Simulation summary

Task: estimate the r2SCAN result for InAuIrHf [F-43m] (cell parameters taken from HfIrCuIn).
Answer: ⟨dNN⟩ 2.788 Å and ⟨d⟩ from the Au site to its 8 NNs 2.788 Å

Task: estimate the EAM (force field) result for Al3Cu3Pt2 [P-62m].
Answer: atomic volume 14.3 Å³/atom